Ru(0001) surface with a 1/4 ML p(2×2) oxygen adlayer in hcp hollow sites, surface Ru atom (bonded to 9 Ru, and to Cl of the adsorbate; 1.2 Å below the adsorbate-free surface's top heavy atom; one of 3 alike) beside reacted SiMe2Cl2 (split into C2H6ClSi (on O and Ru) and Cl (on Ru)), areal coverage of 0.99 per square nanometer; r2SCAN+rVV10 (remark: other products may be lower); smallest bond length d(Ru–Ru) 2.56 Å; d_max(Ru–Ru) 2.75 Å; Ru–Cl bond length to the adsorbate 2.45 Å